| Crystal | Symmetry | Case | Method | Result |
|---|---|---|---|---|
| trigonal SrZrWO6 | P-31c, No. 163 | - | r2SCAN | conduction-band effective mass 3.30 m_e |
| tetragonal Li7VN4 | P4_2/nmc, No. 137 | - | r2SCAN shifted to the HSE06 gap | RI at 589 nm (polarization ⊥ c) 2.30; refractive index along the c axis at 589 nm 2.25 |
| tetragonal Rh4ZnAl5 | P4/mmm, No. 123 | - | r2SCAN | R(450 nm) 50 %; R(550 nm) 52 %; R(633 nm) 57 %; R(650 nm) 57 % |
| orthorhombic Mg8Pt2Ag | Imm2, No. 44 | - | r2SCAN | hyperbolic bandwidth 0.00 eV; mean interband ε″ (800–2500 nm) 40 |
| rhombohedral Sr2BiI | R-3m, No. 166 | - | r2SCAN+rVV10 shifted to the HSE06 gap | RI at 589 nm (polarization ⊥ c) 3.06; refractive index along the c axis at 589 nm 3.11 |
| BaLaZn4 | Imm2 | - | r2SCAN | Ba 5p orbital occupancy per atom 6.0; DOS-weighted average of E − EF over occupied Ba 5p states -13.78 eV; La 5d orbital occupancy per atom 3.0; DOS-weighted average of E − EF over occupied La 5d states -1.69 eV; La 4f orbital occupancy per atom 0.2; DOS-weighted average of E − EF over occupied La 4f states -1.01 eV |
| monoclinic Na2Cr2SbS6 | C2/m, No. 12 | - | r2SCAN | occupied S 3p band centre relative to the VBM -3.34 eV |
| tetragonal ordered Ag3Ga0.25Al0.75 | P4/mmm, No. 123 | - | r2SCAN | average Bader charge of Ag -0.27 e; average Bader charge of Ga 0.25 e; average Bader charge of Al 1.01 e |
| cubic pyrochlore Ca2Nb2O7 | - | - | r2SCAN shifted to the HSE06 gap | direct absorption onset at α = 10 μm⁻¹ 4.41 eV; direct absorption coefficient at 589 nm 0.00 per μm; η_max of an ideal 0.5 μm thick solar cell (direct transitions only) 2.9 % |
| hexagonal Re6CoPd | P-6m2, No. 187 | - | r2SCAN | site-projected magnetic moment of Co 0.41 μ_B |
| orthorhombic TiMo2Si6 | C222, No. 21 | - | r2SCAN | ħω_p (intraband, unscreened) 2.14 eV; lowest principal unscreened plasma frequency 1.78 eV; ħω of the lowest plasmon 21.40 eV; αs (opaque sample) 51 %; luminous transmittance T_lum for a 10 nm thin film 18 %; hyperbolic bandwidth 0.00 eV |
| rhombohedral CaScMg2Pd4 | R-3m, No. 166 | - | r2SCAN | E_form -0.7 eV atom⁻¹ |
| orthorhombic RbH3Te | Pnnm, No. 58 | - | r2SCAN | mh* along a 0.59 m_e; mh* along c 1.5 m_e; hole effective mass along the b axis 5.0 m_e |
| SrGdCuTe2S | Cmcm | - | r2SCAN+rVV10 | mh* along a 0.21 m_e; hole effective mass along the b axis 0.54 m_e; mh* along c 18 m_e |
| triclinic K2CaCr2O8·2H2O | P-1, No. 2 | - | r2SCAN | electron effective mass for density of states calculations 5.8 m_e; effective conduction band density of states (300 K) 3.5e+20 per cm³; energy of the next conduction band above the lowest one 0.02 eV; mh* 9.8 m_e; density of states effective mass of holes 15 m_e; effective density of states in the valence band at 300 K 1.4e+21 per cm³ |
| rhombohedral AgZnF6 | R-3, No. 148 | - | r2SCAN | E_form -1.6 eV atom⁻¹ |
| tetragonal La2Pd4AuSi3 | P-4m2, No. 115 | - | r2SCAN | real part of the dielectric constant at a wavelength of 633 nm -2.3; imaginary part of the dielectric constant at a wavelength of 633 nm 13 |
| CrRhO4 | P21/c | - | r2SCAN+U | DOS at EF 0.15 per eV per atom |
| monoclinic CuUI6 | C2, No. 5 | - | r2SCAN+rVV10 shifted to the HSE06 gap | computed absorption onset relative to the band gap 0.01 eV; direct absorption onset at α = 10 μm⁻¹ 1.42 eV; direct absorption coefficient at 589 nm 12 per μm; η_max of an ideal 0.5 μm thick solar cell (direct transitions only) 31.7 % |
| hexagonal ordered LaPdSb0.5P0.5 | P-6m2, No. 187 | 121Sb Mössbauer spectrum | r2SCAN | isomeric shift of Sb referred to InSb 2.17 mm/s; nuclear quadrupole coupling constant of antimony 2.07 mm/s; Sb-site Vzz -4.71 ×10²¹ V/m²; EFG asymmetry (Sb) 0.00 |
| Mg2Zr2Pd3 | R3m | - | r2SCAN | average Bader charge of Mg 1.51 e; average Bader charge of Zr 1.56 e; average Bader charge of Pd -2.05 e |
| Cs2UCl4F2 | P-1 | - | r2SCAN+U | Cl 3p orbital occupancy per atom 5.5; occupied Cl 3p band centre relative to the VBM -2.53 eV; F 2p orbital occupancy per atom 5.4; occupied F 2p band centre relative to the VBM -4.86 eV |
| PtCu3Au | C2/c | - | r2SCAN | nearest-neighbour Cu–Cu distance 2.58 angstrom; dNN(Pt–Cu) 2.60 angstrom; dNN(Cu–Au) 2.65 angstrom |
| α-GaTe | - | - | r2SCAN+rVV10 | average Bader charge of Ga 0.49 e; average Bader charge of Te -0.49 e |